crystal & symmetry & functional & formation energy per atom [eV/atom] \\
\hline
orthorhombic Cr$_{3}$Al & Immm & DFT (r2SCAN) & -0.14 \\